Calculations on BaPb4Te4S (Immm, No. 71) with DFT-HSE06 yield an E_mix (ref. BaPb4Te5 and BaPb4S5, both Immm) of 12.76 meV per atom.